Simulation summary

We ran AFQMC on cohesion (against r2SCAN+rVV10) on AgCuCl2 (space group R3m) and found that its correction by AFQMC to the cohesive energy is -0.16 eV per atom.
We ran r2SCAN meta-GGA on TaBe2B2 (space group I4/mmm) and found that its volume is 8.6 Å³/atom.
We ran HSE06 hybrid DFT on K2MgSi2N4 (space group C222) and found that its formation energy is -0.76 eV/atom.
We ran DFT (PBE) on SmPdAs (space group P-62m) (remark: 4f moments left out) and found that its net magnetic moment is 0.00 μB/atom.